| compound | system | method | remark | result |
|---|---|---|---|---|
| Ti-doped ZnO (P63mc, 2.78% of Zn sites substituted, 1.2×10²¹ cm⁻³) | regularly spaced neutral dopants, constrained to the pristine r2SCAN cell, no SO coupling | DFT-r2SCAN | the same calculation in HSE06 missed its lab check | calculated ΔEg on doping (host-like band edges) -0.021 eV |
| amorphous SiO2 with one OH group per six Si atoms (Si36O75H6 model) | reaction Si-OH + HF → Si-F + H2O of one molecule with one Si-OH bond, for a representative 1.61 Å bond between the Si under attack (bound to 4 O) and the leaving-group O (bound to 1 H and 1 Si, bond angle 127°) | r2SCAN+rVV10 | the glass is a bond-switching model | zero-point energy correction to the pre-reaction complex energy (relative to the free gas and the empty glass) 0.08 eV; ZPE-corrected minus uncorrected reaction energy (relative to the free gas and the empty glass, by-product released to the gas phase) 0.01 eV |
| thermal ALD of Ru on Ru(0001) from Ru(CH2CHCHCH2)(CO)3, then (CH3)2NNH2 | doses: 10 Pa for 2 s then 100 Pa for 10 s, with 5 s purges | a mean-field microkinetic model on optB88-vdW//rev-vdW-DF2 (worse than guessing on published processes) | this model missed its lab check; the precursor already loosens a ligand as it lands; the model has no sink for the precursor's carbon, so any that stays limits growth; self-limited growth, with solid C favoured | net number of Ru atoms deposited per unit area per cycle at 400 °C 1.6 atoms/nm² |
| Pca2_1 ZrO2 (101) slab in vacuum (8 cation layers) | polar axis c, in-plane lattice relaxed, with areas as cut, with 1 × (OH⁻ added on the positive face and H⁺ added on the negative face) per 37 Å² cell | r2SCAN+rVV10 | not checked against measurements | layer-averaged cation Bader charge (cation layer 7, numbered from the positive face of the polarisation) 2.67 e; layer-averaged cation Bader charge (cation layer 8, numbered from the positive face of the polarisation) 2.62 e |
| a 5-atom Au cluster on monolayer WS2 | lowest form found, unreacted with the surface | DFT-PBEsol | the same calculation in r2SCAN+rVV10 missed its lab check | energy released per atom when isolated adatoms aggregate into the cluster (positive if exothermic) 1.42 eV; binding energy of one atom to the rest of the adsorbed cluster, relative to an isolated adatom (positive if bound) 1.51 eV; formation energy per atom relative to the bulk metal 1.41 eV; mean adsorption energy per atom relative to free atoms (positive = exothermic) 2.32 eV; splitting energy into 3-atom + 2-atom adsorbed clusters 1.54 eV |
| Ge(110) with adsorbed H covering the rest of the surface | band of the rock of SiH3 bonded to Ge (2 modes per cell) at the reacting site after the step SiH4(g) → SiH3* + H* (at two bonded surface atoms (bare Ge and bare Ge)), supercell cross-section 1.4 nm² | r2SCAN+rVV10 | the product may have lower forms | lowest harmonic frequency in the band 503 cm^-1; max. harmonic freq. in the band 511 cm^-1 |
| beryllium-doped P6₃mc GaN with 2.08% substitution on the gallium sublattice (9.2×10²⁰ dopant atoms/cm³) | regularly spaced neutral dopants, constrained to the pristine r2SCAN cell, no SO coupling | TASK on r2SCAN geometries | not checked against measurements | hole Fermi energy (Ev − EF) with the acceptors replaced by host atoms and their holes compensated by jellium 0.136 eV |
| Σ37 (610)[001] symmetric tilt grain boundary in fcc Ag | - | RPBE | not checked against measurements | work of separation per unit area 0.90 J/m^2 |
| amorphous Si3N4 with surface densities of 4.3 NH2 and 4.3 NH per nm² | reaction N-H* + Ge2H6 → N-GeH2(GeH3)* + H2, simulation cell cross-section 1.16 nm² | r2SCAN+rVV10 | this method missed its lab check on barriers; its edge-sharing tetrahedra may be unusually reactive; one patch of a glass that a learned potential made; the slab has a lower form | transition-state energy relative to the adsorbed state 1.93 eV; apparent barrier (transition state vs. separated reactants) 1.43 eV |
| N-doped Ge (Fd-3m, 3.4×10²⁰ cm⁻³, 0.781 at.% substitutional N) | regularly spaced neutral dopants, constrained to the pristine r2SCAN cell, no SO coupling, CBM assigned to the L point | DFT-r2SCAN | not checked against measurements | Γ-valley energy relative to the conduction band minimum in the undoped host -0.061 eV; dopant-induced change in the offset of the zone-center conduction valley from the band edge 0.110 eV; undoped-host conduction valley offset from the CBM at 0.81 along Γ→X 0.345 eV; doping-induced change in the Δ-valley energy (k = 0.81 ΓX) relative to the conduction band edge 0.020 eV |
| Si-C bond-breaking step in wet etching of low-k SiCOH (modeled by the SiF3-CH3 cluster) by aqueous OH⁻ | plus 3 explicit H2O, etchant conc. 1 M, proceeding associatively | DLPNO-CCSD(T)/CBS//B3LYP-D4 plus ωB97M-V/SMD solvation | this method missed its lab check; the change with temperature is unreliable | log10 of the Eyring rate constant per bond (s⁻¹) at 80 °C and 1 M etchant -9.3 |
| gaseous TaI2 | - | ωB97M-V//PBE0-D3(BJ) | a ground state's spin is unsure | ground-spin-state multiplicity 4 |
| first saddle point along the Si–O bond-breaking path for Si(OSiH3)(OH)F-OSiH3 (SiO2 cluster model) + H2O in the aqueous phase | 3 further explicit waters, in pure water, associative path; at this point: Si-O forms | B3LYP-D4/C-PCM | - | Si–O_LG distance (LG: leaving group) 1.633 Å; imaginary frequency magnitude 105 cm^-1; d(Si–O) of the forming bond 2.230 Å; angle between the forming bond and the leaving-group bond 83 degrees |
| neutral He atom interacting with a neutral Nb atom in vacuum | energies in the center-of-mass system, collision at zero impact parameter, lowest state found | scalar-relativistic LDA | not checked against measurements | minimum interatomic separation R_min in a collision at 1000 eV 0.259 Å; minimum interatomic separation R_min in a collision at 3000 eV 0.146 Å |
| amorphous In-Ga-Zn oxide (In:Ga:Zn = 4:2:3) | Ga atom (bonded to 5 O; 3.77 Å from the defect) at an O vacancy holding one H (charge +1; as H on metal; the missing O was bonded to 3 In; nearest metals In at 2.1 Å, In at 2.2 Å, In at 2.4 Å, In at 3.1 Å and In at 3.2 Å) | DFT-r2SCAN | such values missed their lab check; a learned potential made the glass | gallium-71 quadrupolar coupling C_Q -23.5 MHz; asymmetry parameter η of the electric field gradient tensor 0.56 |
| splitting of chemisorbed MoF6 into adsorbed MoF5 and a fluorine adatom on Si-terminated Mo3Si(110) | - | RPBE//rev-vdW-DF2 | this method puts whole depositions too far uphill | surface reaction energy ΔE, each adsorbate in its own cell -0.77 eV |
| reactant complex of the gas-phase reaction HfCpCl3 + Si(OOH)(OSiH3)3 → Hf(OOSi(OSiH3)3)CpCl2 + HCl | singlet; second reactant: a molecular model of a hydroperoxide; surface modeled: silica | PW6B95-D3(BJ)//ωB97X-D3(BJ) | not checked against measurements | H − H(separated reactants) at 298 K -67.8 kJ/mol |
| an isolated pair of neutral Mo and Sn atoms | lowest electronic state found, head-on collision, by centre-of-mass energy | scalar-relativistic MP2 | not checked against measurements | minimum interatomic separation R_min in a collision at 1 eV 2.100 Å; minimum interatomic separation R_min in a collision at 3 eV 1.949 Å; minimum interatomic separation R_min in a collision at 10 eV 1.752 Å; minimum interatomic separation R_min in a collision at 100 eV 1.209 Å; minimum interatomic separation R_min in a collision at 300 eV 0.945 Å; minimum interatomic separation R_min in a collision at 1000 eV 0.702 Å |
| am-Ga2O3 | O atom (bonded to 3 Ga; 1.92 Å from the defect) at an O vacancy (charge +2; the missing O was bonded to 4 Ga; nearest metals Ga at 2.1 Å, Ga at 2.2 Å, Ga at 2.3 Å, Ga at 2.4 Å and Ga at 3.3 Å) | HSE06 on r2SCAN geometries | such values missed their lab check; a learned potential made the glass | NQCC C_Q for ¹⁷O 4.12 MHz |
| a-InGaZnO4 (cooling rate 270 K/ps) | Ga atom (neighbours O at 1.86, 1.87, 1.88 and 1.89 Å; nearest metal Ga at 3.10 Å; 4.35 Å from the defect) at an O vacancy holding one H (charge 0; as H on metal; the missing O was bonded to 2 In and 1 Ga; nearest metals In at 2.0 Å, Zn at 2.2 Å, Zn at 2.6 Å, Zn at 2.7 Å and Ga at 2.9 Å) | HSE06 on r2SCAN geometries | not checked against measurements; a learned potential made the glass; it may ionize in a larger cell; this method's Ga and In couplings were 30 to 70% too small in two measured radicals; the isotropic part lacks core polarization | isotropic ⁶⁹Ga hyperfine interaction A_iso 43.9 MHz; smallest-magnitude principal value of the ⁶⁹Ga hyperfine tensor 42.5 MHz; ⁶⁹Ga hyperfine coupling Ayy (intermediate-magnitude principal value) 42.8 MHz; largest-magnitude ⁶⁹Ga A-tensor principal component 46.2 MHz |
| gas-phase oxidative addition of NH3 to Ir(CH2CHCH2)(CO)3 to form IrH(CH2CHCH2)(NH2)(CO)3 | - | r2SCAN-D4//ωB97X-D3(BJ) | the same calculation in ωB97M-V missed its lab check on activation energies | enthalpy of activation at 298 K (singlet pathway, from separated reactants) 170.6 kJ/mol |
| gaseous VS2⁻ | triplet, anion of: vanadium disulfide | PBE0-D3(BJ)//ωB97X-D3(BJ) | the singlet is spin-contaminated, so the true gap is probably about twice this | electronic energy of the singlet state with respect to the triplet state 0.49 eV |
| dissociative (e,2e) ionization of gas-phase Ti(OH) to Ti⁺ and neutral OH | - | PBE0-D3(BJ)//ωB97X-D3(BJ) | not checked against measurements; a ground state's spin is unsure | 0 K thermochemical limit for the reaction 11.12 eV |
| amorphous InZnO_x (In/Zn = 1/1) | O atom (neighbours Zn at 1.93 Å (which has 4 O), Zn at 1.96 Å (4 O), Zn at 2.01 Å (4 O), In at 2.22 Å (6 O)), non-defective cell, melt-quench realization 3, spectrum broadened by 1 eV, photon energies calibrated using the experimental ZnO peak | LAK with a full core hole on r2SCAN geometries | such values missed their lab check; a learned potential made the glass | E_onset (O K-edge, σ = 0.25 Mb) 532.09 eV; center of gravity of the O K-edge absorption from 528 to 548 eV 538.39 eV; oxygen K-edge absorption peak energy (1st of 2 peaks) 534.3 eV; O K-edge absorption peak energy (2nd of 2 peaks) 537.4 eV |